At the DFT-r2SCAN level, the (0001) facet of hexagonal NbSi$_{2}$ (thickness t = 6.6 Å) shows a WF of 4.08 eV. Experimentally, NbSi2 (P6222) has a work function of 4.2 eV. At the DFT-PBEsol level, the (001) facet of tetragonal Ni$_{8}$Sb (I4/mmm) (thickness t = 7.2 Å) shows a WF of 4.92 eV. According to DFT-PBEsol, the (100) facet of tetragonal Sn$_{2}$V (I4/mcm) (thickness t = 10.0 Å) has a WF of 4.53 eV. At the DFT-r2SCAN level, the (100) surface of Zr2PdGe2 (P4/mbm) (13.2 Å film) shows a WF of 3.41 eV. According to DFT-HSE06, the (11$\bar{2}$0) facet of NiAs-type ScTe (thickness t = 10.1 Å) has a WF of 3.27 eV. According to DFT-r2SCAN, the (100) surface of Ag4Al5 (I4/mmm) (4.3 Å film) has a WF of 4.32 eV. According to HSEsol, the (11$\bar{2}$0) facet of trigonal Ni$_{2}$CoMo$_{2}$Si$_{4}$ (P$\bar{3}$m1) (thickness t = 7.5 Å) has a WF of 4.44 eV. According to DFT-r2SCAN, the (0001) facet of rhombohedral Pt$_{6}$ScMg$_{8}$ (R$\bar{3}$) (thickness t = 10.8 Å) has a WF of 3.32 eV.